cubic AlSb in F-43m, no. 216, recoiling Al atom, PKA bonded to 4 Sb, 144-atom supercell, T = 0 K, recoil about 3° off [-1-1-1] and 68° from the direction to a bonded neighbor, impact parameter 2.3 Å with the Sb atom 4.6 Å ahead, single trajectory at a PKA energy of 24.8 eV / r²SCAN molecular dynamics / displacement of the primary knock-on atom from its lattice site at 3.39 fs: 0.45 Å / displacement of the primary knock-on atom from its lattice site at 5.1 fs: 0.67 Å / displacement of the primary knock-on atom from its lattice site at 7.7 fs: 1.01 Å / displacement of the primary knock-on atom from its lattice site at 11.21 fs: 1.46 Å / displacement of the primary knock-on atom from its lattice site at 16.56 fs: 2.13 Å / displacement of the primary knock-on atom from its lattice site at 23.91 fs: 3.03 Å
HBr* → Br* + H* on Hf/N-terminated HfN(100) / r²SCAN+rVV10//rev-vdW-DF2 (remark: the same calculation in rev-vdW-DF2 missed its lab check; probably too high; no saddle, as the path falls straight to the products; a reactant or product has no intact minimum) / Ea,app along the proposed path (gas-phase reactant as reference): -0.65 eV
α-cristobalite SiO2(101) with 4.9 single silanols per nm², band of the bend of OH bonded to Al and Hf (one mode per cell) at the reacting site after the step Hf-O-H* + AlMe3 → Hf-O-AlMe2* + CH4 (earlier: HfCl4 binds at O-H and loses Cl as HCl, then H2O replaces the grafted group's Cl with OH, releasing HCl (three times)), 1.6 nm² cell / DFT (PBEsol) (remark: not checked against measurements; the product may have lower forms) / absolute IR intensity A per cell (E-field perpendicular to the surface): 120 km/mol
C-for-Si substitution in the near-interface region of SiO2 on polar-oriented 4H-SiC, 2.3 Å into amorphous SiO2 from interface 2 (C face, (000-1), of 4H-SiC), site bonded to 4 O / hybrid DFT (HSE06) (remark: one site in one model) / total spin moment in charge state +1: 1 Bohr magnetons / length of the shortest bond formed by the C atom, with O, charge state +1: 1.268 Å / IAO-based partial atomic charge on C at total charge +1: 0.83 e / largest local magnetic moment by Hirshfeld analysis, on O, charge state +1: 0.87 Bohr magnetons
hexagonal HfB2 in P6/mmm, no. 191, silver diffusion by exchange with a vacancy, substituting for Hf, as a complex with a vacant Hf site / RPBE on r²SCAN geometries (remark: not checked against measurements; may not be converged with the cell's size) / Eb(solute–vacancy), with Eb > 0 for attraction: -0.03 eV
Ge(100)-(2×1), with one OH and one H on each dimer, and every OH on the same side of the row, Cl atom (in Cl3Zr; bonded to Zr; one of 3 alike) of reacted ZrCl4 (split into Cl3HOZr (with OH from the slab, on O) and Cl (on Ge)), coverage 0.78 per nm² / HSE06 ΔSCF on r²SCAN+rVV10 geometries (remark: not checked against measurements; other products may be lower) / Cl 2p3/2 XPS chemical shift referenced to the Cl atom bonded to Zr in the free ZrCl4 molecule: -2.45 eV
cubic InP in F-43m, no. 216, C on In's site at the In core of the 90° Shockley partial, Burgers vector 1/6⟨112⟩, line along ⟨110⟩, glide plane (111), core structure: glide set, with the double-period reconstruction, one defect per 16.7 Å of line / DFT (r2SCAN) (remark: this method missed its lab check in Si; the core shifts or is rebuilt, so it depends on the defects' spacing; includes the potential of a charged line, which depends on the cell) / defect–dislocation binding energy (>0 attractive), Fermi level 64% up the band gap, core charge +2, bulk charge +1: 1.48 eV / segregation energy to the dislocation for charge state +1, sign chosen so that positive means attraction: 1.45 eV
HF/SnO2(110) (rutile, 0.8 molecules nm⁻² adsorbed on the clean surface), 1.29 nm² surface cell / RPBE//r²SCAN+rVV10 (remark: sensitive to the slab's thickness) / vacuum potential energy step change from the unmodified surface, relative to the deep-slab potential: 0.05 eV
Ta(CH3O)5(NH2)* → Ta(CH3O)5* + NH2* on the N-terminated ε-TaN(10-11) surface / RPBE//rev-vdW-DF2 (remark: this method puts whole depositions too far uphill) / reaction energy with each species adsorbed separately: -2.34 eV
reaction cyclo[CH2CH2CH2CHCHCH]* → chd* + H* on Al/Ru-terminated RuAl(110), chd: 1,3-cyclohexadiene / optB88-vdW//rev-vdW-DF2 (remark: the same calculation in rev-vdW-DF2 missed its lab check) / activation energy (Ea) relative to the adsorbed reactant state: 0.24 eV
monoclinic HfO2 in P21/c, Sr on Hf's site next to interstitial Cu, charge +2, spin 1/2, about C1 symmetry, nucleus: O with 2 Hf at 2.04 to 2.08 Å, 1 O at 2.09 Å and 1 Sr at 2.37 Å, with the most spin / hybrid DFT (HSE06) / ¹⁷O A_iso: -51.7 MHz / electron–nuclear dipolar coupling constant T for ¹⁷O (A∥ = A_iso + 2T): -93.5 MHz / ¹⁷O quadrupole coupling constant: -9.55 MHz / η: 0.29 / Voronoi atomic spin population ρ: 0.570 electrons / s-orbital spin population in the atom's PAW sphere: 0.010 electrons
the reaction cyclo[CH(SiH2)CHCHCHCH]* → cyclo[CH(SiH)CHCHCHCH]* + H* on Si-terminated HfSi(210) (axes b < c < a) / harmonic transition-state theory on rev-vdW-DF2 (remark: this method missed its lab check on barriers) / log10(kf/s⁻¹) at 200 °C: 10.1 / log10(kf/s⁻¹) at 300 °C: 10.8 / log10(kf/s⁻¹) at 400 °C: 11.2 / 300 °C reverse rate constant per site at unit coverages, log10(k/s⁻¹): 9.7
hexagonal BeO in P6_3mc, no. 186, wurtzite, (0001)[2-1-10] shear, all other stress components relaxed / HSE06 on r²SCAN geometries (remark: the same calculation in r2SCAN missed its lab check) / estimated ideal shear strength (ISS) at the peak strain from r2SCAN: 28.1 GPa
w-Al0.67Sc0.33N with 8.33% As on the anion sublattice, cell relaxed to zero stress, single Al32Sc16N44As4 SQS, all units switched together via the layered hexagonal phase / HSE06 on r²SCAN+rVV10 geometries (remark: not checked against measurements) / polarization reversal barrier: 209.8 meV per formula unit
wurtzite GaN, Pb_Ga center, charge +1, atom: N with 3 Ga at 1.96 Å and 1 Pb at 2.14 Å, 2.1 Å from the defect / r²SCAN ΔSCF (remark: such values missed their lab check) / N 1s core-electron binding energy shift (ΔCEBE) relative to the pristine lattice: 0.61 eV / N 1s initial-state CLS vs. defect-free bulk: 0.89 eV / ΔEB(N 1s) due to final-state effects (vs. the pristine host): -0.28 eV
non-crystalline In-Zn oxide of metal composition In:Zn = 1:3, O atom (of those within 4 Å) whose 1s level changes most at an O vacancy (charge 0) / r²SCAN with half a core hole (remark: such values missed their lab check; a learned potential made the glass; most sites may ionize in a larger cell; some sites aren't minima in HSE06; some sites include a lasting rearrangement of the glass) / site-averaged oxygen K-edge X-ray absorption centroid shift (27 sites, each referenced to the same atom without the defect): -0.13 eV / O K-edge absorption centroid shift relative to the same atom without the defect, minimum over 27 sites: -0.63 eV / defect-induced shift of the O K-edge XAS centroid for the same atom (highest of 27 sites): 0.13 eV / variability (1 SD) of the shift in the intensity-weighted mean energy of the O K-edge absorption across 27 sites: 0.17 eV / mean O K-edge XAS centroid shift for the 3 sites bonded to 2 In and 2 Zn, relative to the same atom in the defect-free structure: -0.26 eV / mean O K-edge XAS centroid shift for the 4 sites bonded to 3 In and 1 Zn, relative to the same atom in the defect-free structure: -0.12 eV
Si(100)-(2×1):H (one H per dimer atom), reaction Si-H* + WCl5 → Si-WCl4* + HCl (ligand exchange on a hydrogen-ended surface), 1.18 nm² supercell / r²SCAN+rVV10 (remark: not checked against measurements) / pre-reaction adsorption energy (negative = energetically favorable): -0.79 eV / ΔE from infinitely separated reactants to infinitely separated products: -0.11 eV / reaction energy from isolated reactants to adsorbed products (before desorption): -0.07 eV / gaseous product desorption energy: -0.03 eV
cubic ceric oxide, Pb atom occupying a Ce lattice site / r²SCAN with HSE06 band edges (remark: spin-orbit coupling matters here, and is left out; r2SCAN misplaces the host's 4f levels; the host's gap may be too narrow; the carriers probably lie mostly on the host's atoms) / (2+/3+) charge transition level above the VBM: 0.62 eV / (2+/3+) charge transition level below the CBM: 3.01 eV / (0/2+) charge transition level above the VBM: 0.99 eV / (0/2+) charge transition level below the CBM: 2.64 eV
a shorted capacitor of polar (Pca21) ZrO2 (111) between Ru(0001) electrodes, 6 cation planes thick, hcp Ru strained to fit the film, abrupt single-domain model, polarization counted from cubic fluorite, with 1/2 N added for each outermost cation at its top interface, polarized toward the top interface / RPBE on r²SCAN+rVV10 geometries (remark: the same calculation in HSE06 missed its lab check) / n-type Schottky barrier with polarisation pointing away from the interface: 1.50 eV / conduction-band offset from the electrode Fermi level (P toward the interface): 1.80 eV / p-type SBH (polarization away from the interface): 2.44 eV / depth of the valence-band maximum below the electrode Fermi level (P toward the interface): 2.13 eV
reconstructed amorphous Al2O3 with F, recoil ejection of AlF from the surface, 18.28 eV center-of-mass recoil of AlF along the outward normal, with its Al atom 1.40 Å below the highest atom and 3 Al-O bonds to the substrate, cell area 1.11 nm², T = 0 K, one trajectory / r²SCAN molecular dynamics (remark: a learned potential made the glass) / net rise of the AlF over the first 6.18 fs: 0.53 Å / net rise of the AlF over the first 12.52 fs: 1.04 Å / net rise of the AlF over the first 19.33 fs: 1.52 Å / net rise of the AlF over the first 28.59 fs: 2.06 Å / net rise of the AlF over the first 38.4 fs: 2.55 Å / net rise of the AlF over the first 49.38 fs: 3.03 Å
amorphous In-Ga-Zn oxide (In:Ga:Zn = 10:1:1), In atom (bonded to 6 O; to 5 O without the defect; 3.04 Å from the defect) at an O vacancy with one H 3.1 Å away (charge -1; as H on metal; the missing O was bonded to 4 In; the metals nearest to the vacant site are In at 1.7 Å, In at 1.9 Å, In at 2.2 Å, In at 3.1 Å and In at 3.7 Å) / LAK on r²SCAN geometries (remark: such values missed their lab check, which had only other elements; a learned potential made the glass; it may ionize in a larger cell; metals trap two of the electrons, and in HSE06 such forms are almost never as stable as charge +1) / ¹¹⁵In quadrupolar coupling constant C_Q: -269 MHz
amorphous As2Se3 network, one triplet O2 molecule, most stable site in a single supercell, center 2.8 Å from the nearest unperturbed host atom, shortest guest–host distance d(O–As) = 3.00 Å, static / r²SCAN+rVV10 (remark: a learned potential made the glass; the search can miss sites where the gas takes an electron or reacts) / highest harmonic normal-mode frequency of the gas species with the glass network fixed: 1550 cm^-1 / 2nd largest harmonic wavenumber of the guest species with the host immobilized: 130 cm^-1 / ω_harm of the guest (3rd highest mode, fixed host): 110 cm^-1 / 4th highest harmonic vibrational wavenumber of the guest in the rigid glass: 80 cm^-1 / 5th highest harmonic vibrational wavenumber of the guest in the rigid glass: 40 cm^-1
H-occupied O vacancy in amorphous Ga-Zn oxide with Ga:Zn = 5:1, averaged over sites, Fermi level at EC, chemical potentials from ½O2 and ½H2 / hybrid DFT (HSE06) (remark: a learned potential made the glass; not checked against measurements; at some sites another trap is over 1 eV lower) / formation energy in charge state -1: 4.27 eV
ZnInGaO4 in R3m, Nb on Ga's site, ordered model, charge +2, no free-carrier scattering, 1e20 defects/cm³ / PBEsol (partly with r²SCAN force constants) + T-matrix and Boltzmann transport (remark: the same calculation in r2SCAN missed its lab check on dopants that give free carriers; the real, disordered material conducts heat much less well) / average phonon-defect scattering rate at 1.5 THz due to the mass difference only: 0.071 ns⁻¹